First-principles data

According to DFT-r2SCAN, a neutral Co vacancy in FeCoNi₄ [Pmm2, #25] (36-site supercell) has an average DOS within approximately ±0.4 eV of the Fermi level of 0.841 states/eV per atom, a spin polarization ratio near the Fermi energy of -66.66 %, a total spin moment per cell of 43.7 μB and a largest local spin magnetic moment μ_spin of 3.099 μB.
At the DFT-r2SCAN level, Pd2NiZn [P4/mmm] shows an average DOS within approximately ±0.4 eV of the Fermi level of 0.875 states/eV per atom.
At the HISS level, Ti₂WSi₂ [P4/mbm, #127] shows an average DOS within approximately ±0.4 eV of the Fermi level of 0.302 states/eV per atom.
According to r2SCAN+D3(BJ)-ATM, Y₂BiO₂ [I4/mmm, #139] has an average DOS within approximately ±0.4 eV of the Fermi level of 0.119 states/eV per atom.
At the DFT-r2SCAN level, neutral interstitial Hf in Hf₂Nb₂C₃ [P1̄, #2] (35-site supercell) shows an average DOS within approximately ±0.4 eV of the Fermi level of 0.324 states/eV per atom.
At the DFT-r2SCAN level, Cd substituting for Al (4-fold site) in Ba7Al4Ge9 [Fmm2] (1 in 8) shows an average DOS within approximately ±0.4 eV of the Fermi level of 0.297 states/eV per atom.
At the vdW-DF3-opt1 level, Ni2InBi [P-6m2] shows an average DOS within approximately ±0.4 eV of the Fermi level of 0.643 states/eV per atom.
According to DFT-PBEsol, Ta₄Nb₅ [P3̄m1, #164] has an average DOS within approximately ±0.4 eV of the Fermi level of 1.354 states/eV per atom.